Calculated properties

According to rVV10, SnGe3TeSe3 [Pm] has a mean atomic volume of 27.1 Å^3/atom.
At the PET-OMAD-S (machine-learned potential) level, MgCd3S2Te2 [R3m] shows a mean atomic volume of 28.8 Å^3/atom.
At the RPBE+D3 level, GaLaTe3 [P3m1] shows a mean atomic volume of 36.2 Å^3/atom.
According to PET-OMAD-S (machine-learned potential), ordered PbTe0.25S0.75 [Pm-3m] has a mean atomic volume of 28.0 Å^3/atom.